Q: What does SevenNet-l3i5 (machine-learned potential) give for a V(Ga)⁰ center in orthorhombic Ti₄GaC₂ (space group Cmcm) (42-atom supercell, elemental reference states)?
A: The formation energy E_f is 1.64 eV.

Q: What does DFT-r2SCAN give for a V(Te)⁰ center (3-fold site) in monoclinic Hf₃PTe₃ (space group P2₁/m) (28-atom supercell, elemental reference states)?
A: The formation energy E_f is 3.10 eV.

Q: What does PET-OMAD-S (machine-learned potential) give for a neutral In vacancy (site 3 of 8) in In8P4As3Sb (space group Cm) (32-atom cell, from the pure elements)?
A: The formation energy E_f is 3.68 eV.

Q: What does PET-OMat-S (machine-learned potential) give for a V(In)⁰ center (site 6 of 7) in triclinic In₇As₆Sb (space group P1) (28-atom supercell, elemental reference states)?
A: The formation energy E_f is 2.44 eV.

Task: estimate the DFT-HSE06 result for a Vac(V)⁰ center in tetragonal V₂MoAu (space group P4/mmm) (32-atom supercell, elemental reference states) (remark: doubtful: it includes the strain energy of another functional's geometry).
Answer: formation energy E_f 2.06 eV

Q: What does PET-OMat-S (machine-learned potential) give for a Sc(Al)⁰ center in L12 ScAl₃ (space group Pm-3m) (32-atom simulation cell, Sc-rich chemical potentials)?
A: The formation energy E_f is 0.03 eV.

Task: estimate the PET-OMat-S (machine-learned potential) result for a neutral In vacancy in Hf5In3 (space group P63/mcm) (32-atom cell, In-rich).
Answer: formation energy E_f 2.27 eV

Task: estimate the DFT-HSE06 result for a neutral Cu interstitial in InGaAl3As5 (space group Cm) (30-atom cell, from the pure elements) (remark: doubtful: it includes the strain energy of another functional's geometry).
Answer: formation energy E_f 2.12 eV

Q: What does DFT-PBEsol give for a neutral Cu vacancy in Y3Cu2Ga9 (space group C2/m) (28-atom cell, from the pure elements)?
A: The formation energy E_f is 0.71 eV.

Q: What does DFT-PBEsol give for a Sb(In)⁰ center (site 1 of 4) in trigonal In₄Ga₂AsSb₅ (space group P3m1) (36-atom supercell, elemental reference states) (remark: doubtful)?
A: The formation energy E_f is 1.31 eV.

Q: What does r2SCAN+D3(BJ)-ATM give for a Cuᵢ⁰ center in orthorhombic ordered In₀.₆Ga₀.₄P (space group Imm2) (30-atom supercell, elemental reference states) (remark: doubtful: it includes the strain energy of another functional's geometry)?
A: The formation energy E_f is 2.12 eV.

Task: estimate the DFT-r2SCAN result for a neutral Sn-on-Ge antisite (site 3 of 3) in SnGe3 (space group R-3m) (32-atom cell, Ge-rich).
Answer: formation energy E_f 0.24 eV